Computed values

Formula; System; Method; Remark; Result
unsupported 6-cation-layer (100) slab cleaved from ferroelectric o-Hf₀.₅Zr₀.₅O₂ (Pca21); polar axis c, Hf and Zr in alternate planes, 1×2 cell, bare, doped with 1 La for Hf and 1 F for O per 51 Å² cell, dopants in the second cation layer at the face with the lower vacuum level before doping; r2SCAN+rVV10; not checked against measurements; "solution energy (taking up hexagonal La2O3 and HF and giving off monoclinic HfO2 and H2O) -0.709 eV per La; change on doping in the vacuum-level step (face with the higher vacuum level before doping minus face with the lower vacuum level before doping) -0.59 eV"
freestanding (101)-oriented tetragonal HfO₂ (P42/nmc) thin film with a thickness of 6 cation layers; indexed on a 3.6 × 3.6 × 5.2 Å cell, with 2 H2O taken up on each face, doped with 1 La for Hf and 1 interstitial H per 45 Å² cell, dopants in the outermost cation layer at the face with the lower vacuum level before doping; PBEsol on r2SCAN+rVV10 geometries; "not checked against measurements; includes the doped film's leaving its phase"; solution energy (taking up hexagonal La2O3 and H2O and giving off monoclinic HfO2) -1.692 eV per La
freestanding (110)-oriented rutile TiO₂ (P42/mnm) film 6 cation layers thick; 1 La_Ti and 1 H_i in a bare 2×1 cell of 38 Å², dopants in the first subsurface cation layer; PBEsol on r2SCAN+rVV10 geometries; not checked against measurements; "solution energy (taking up hexagonal La2O3 and H2O and giving off rutile TiO2) 0.730 eV per La; change on doping in the vacuum-level step (face near the dopants minus far face) 0.51 eV"
M-phase (P21/c) ZrO₂ (001) film with 6 layers of metal ions and vacuum on both sides; 2×1 cell, bare, 2 La on Zr sites and 1 O vacancy per 54 Å² cell, dopants in the middle layers; r2SCAN+rVV10; "not checked against measurements; the doped film is only metastable"; "solution energy (taking up hexagonal La2O3 and giving off monoclinic ZrO2) 0.362 eV per La; magnitude of the change on doping in the vacuum-level step 0.37 eV"